DFT results

Within rev-vdW-DF2//r2SCAN+rVV10, the reaction [C2H5S]* + Ru(EtCp)2 → EtCp* + [C2H5S]Ru(EtCp) (Ru(EtCp)2 = bis(ethylcyclopentadienyl)ruthenium) at a full inhibitor layer of ethanethiol (bound by EtSH → C2H5S* + ½ H2; 6.3 per nm²), less one molecule per cell, on bare Ru(0001) slab (1.57 nm² of surface per supercell) (remark: not checked against measurements; from a constrained structure, not a true saddle) is found to have a transition-state energy (relative to the separated reactants) of 4.87 eV and an activation barrier (from the adsorbed state) of 5.40 eV.